DFT results

With DFT (r2SCAN), we obtain for monoclinic Co19Si8B4 (C2) a net magnetic moment μ of 0.52 μB per atom. Calculations on tetragonal LiSc4O5 (I4/m) with DFT (r2SCAN) yield a net magnetic moment μ of 0.00 μB per atom. With DFT (r2SCAN), we obtain for B2 NiSi a net magnetic moment μ of 0.00 μB per atom. Calculations on Zr3Co4Ge4 (Immm) with DFT (r2SCAN) (remark: the magnetic order is undecided) yield a net magnetic moment μ of 0.00 μB per atom. Calculations on orthorhombic In2VO5 (Pna21) with r2SCAN+U (remark: the magnetic order is undecided) yield a net magnetic moment μ of 0.12 μB per atom. Calculations on orthorhombic PtZnGa (Pnma) with DFT (r2SCAN) yield a net magnetic moment μ of 0.00 μB per atom. With DFT (r2SCAN), we obtain for orthorhombic Rh3Zn2Si (Cmmm) a net magnetic moment μ of 0.00 μB per atom. Calculations on monoclinic PdAg8Ge7Si8P24 (Cm) with DFT (r2SCAN) (remark: the magnetic order is undecided) yield a net magnetic moment μ of 0.00 μB per atom. With B3LYP, we obtain for tetragonal ordered Sn0.0625Si0.9375S2 (I-4) a net magnetic moment μ of 0.00 μB per atom. Calculations on orthorhombic CePtGe2 (Immm) with DFT (r2SCAN) yield a net magnetic moment μ of 0.06 μB per atom. With DFT (r2SCAN), we obtain for Cu2GeSeS2 (Imm2) a net magnetic moment μ of 0.00 μB per atom. With r2SCAN+rVV10, we obtain for orthorhombic Sr2Au3Sn (Pmm2) a net magnetic moment μ of 0.00 μB per atom.